Simulation summary

Formula; Space group; Case; Method; Result
YCrO4F; C2/m; -; r2SCAN meta-GGA; E_f -2.87 eV atom⁻¹
Al4SiC4; P63mc; (21-30) surface; r2SCAN meta-GGA; surface energy 1.97 J/m²
LaAu₂Si₂; I4/mmm; -; r2SCAN meta-GGA; magnetic moment 0.00 μB/atom
MgIn2S4; Fd-3m; -; r2SCAN+rVV10; "self-trapped hole (STH) level above Ev 0.45 eV; stabilisation energy of the self-trapped hole relative to the delocalised hole 0.07 eV"